DFT results

* HfNCl (hafnium nitride chloride) (space group Pmmn), two-dimensional structure, 1 layer thick: optB88-vdW cleaving energy 0.32 J/m²
* Ag5PS4Cl2 (space group Amm2), Sb substituting for S (4-fold site), 1 in 12: r2SCAN meta-GGA maximum local spin moment 0.161 μB
* ordered Hf0.5Ti0.5GeSi (space group F222), (110) surface plane, 4.3 Å thin film: optB88-vdW electron work function 4.10 eV
* MnP-type rhodium germanide, (001) surface plane, 13.0 Å thin film: DFT (PBE) electron work function 4.48 eV
* LiAgTa2O6 (space group R32): DFT (PBEsol) theoretical density 8.350 g/cm^3, average distance from each atom to its closest neighbor 2.026 Å, lattice constant a 5.349 Å, lattice constant c 13.79 Å, average distance between Ag and its 3 nearest neighbours 2.276 Å, average distance between Li and its 3 nearest neighbours 2.084 Å
* WMoTe4 (space group Pm), sheet, 2 layers: PBE+D3(BJ) electron work function 4.42 eV
* Sc2NiAl3 (space group P-3m1): PET-OMat-S (machine-learned potential) (remark: doubtful: the cell and its end members may not have kept one structure) enthalpy of mixing ΔH_mix from the Pm-3m end members ScAl and NiAl 143.2 meV per atom
* CaCl2 (space group Fm-3m), (111) surface, 7.6 Å film: HSE06@PBE theoretical minimum direct band gap 6.975 eV; vs experimental value: bulk CaCl2 (Pnnm): band gap 10.5 eV (single crystal, XPS and quantum yield)